Computed values

r²SCAN predicts that zinc substituted for nickel at the (011) twin boundary in MnP-structured NiSi (1.51 solute atoms/nm²) (remark: not checked against measurements) has a segregation energy relative to the equivalent site in bulk NiSi (negative if bound), most stable site of -0.59 eV.